Simulation summary

With r²SCAN, we obtain for a near-interface Ge dangling bond with three Ge back-bonds at HfO₂/Ge(001) (0.7 Å into the Ge from interface 2, the lower (001) face of Ge against HfO2, total charge +1, reaction: Ge-H → bare Ge + H in a nearby bond) (remark: one path at one site in one model; an end point may not be fully relaxed; the path dips below its end; a carrier stays in the bands, so the reacting atoms have another charge; only H's modes are counted; not checked against measurements) a ZPE(TS) − ZPE(initial state), H isotope of -0.052 eV, a zero-point vibrational energy (ZPVE) correction to the forward barrier height, deuterium case of -0.037 eV, a zero-point shift of the backward barrier, protium of -0.054 eV, a ΔZPE of the reverse barrier with deuterium of -0.038 eV, a ZPE(final state) − ZPE(initial state), H isotope of 0.002 eV and a zero-point vibrational energy (ZPVE) correction to the energy of reaction, deuterium case of 0.002 eV.